Calculated properties

We ran DFT-PBEsol on the band of the bend of SiH bonded to four Si (2 modes per cell) at the reacting site after the step SnH4(g) → SnH3* + H* (at an adatom and the nearest rest atom (bare Si and bare Si)) on clean Si(111)-2×2 with adatoms (1.5 nm² cell) (remark: not checked against measurements; the product may have lower forms; rough, from few k-points) and found that its I$_{IR}$ per cell (in-plane, x + y) is 630 km/mol.

We ran DFT-PBEsol on the band of the scissor of NH2 bonded to Hf (one mode per cell) at the reacting site after the step O-HfCl3* + NH3 → O-HfCl2(NH2)* + HCl (earlier: HfCl4 binds at O-H and loses Cl as HCl) on alpha-cristobalite SiO$_2$ (101) surface carrying 4.9 × 10¹⁴ single silanols/cm² (A$_{cell}$ = 1.6 nm²) (remark: not checked against measurements; the product may have lower forms) and found that its IR intensity per cell with the field normal to the surface is 7.7 km/mol.